First-principles data

DFT (PBE) run on nisbite (nickel diantimonide), (001) facet, 9.7 Å film finished: mean nearest-neighbour distance = 2.491 angstrom, slab thickness d between the centres of the outermost atoms = 7.652 angstrom, shortest nearest-neighbor distance = 2.447 angstrom
DFT (PBE) run on AlB2-type tantalum diboride, neutral V_B center, 24-atom cell finished: density of electronic states g(E) within roughly 0.4 eV on either side of the Fermi level = 0.265 states/eV per atom
HSE06@PBE run on RbO (Immm), (100) surface, 4.2 Å film finished: valence band maximum below the vacuum level = 3.19 eV
PET-OMat-S (machine-learned potential) run on InGa2Al2As5 (R3m) finished: c44 = 30.76 GPa
PET-OMAD-S (machine-learned potential) run on Ba3Pd6P3Sb2As (Cm) finished: atomic volume = 21.8 Å³ per atom
DFT (PBE) run on (010)-oriented ordered Hf0.5Ti0.5Si surface (Pmc21), 5.1 Å film finished: mean nearest-neighbour distance = 2.521 angstrom, slab thickness d between the centres of the outermost atoms = 4.291 angstrom, shortest nearest-neighbor distance = 2.398 angstrom
r2SCAN+D3(BJ) run on Sn2ZnO3 (P21/m) finished: Hill-averaged shear modulus GH = 21.03 GPa, Young's modulus (Voigt–Reuss–Hill average) = 52.73 GPa, ν (Hill average) = 0.253
DFT (PBEsol) run on TiSnO4 (P21/c) (remark: doubtful: the cell and its end members may not have kept one structure) finished: enthalpy of mixing ΔH_mix from the Pa-3 end members SnO2 and TiO2 = 5.807 meV/atom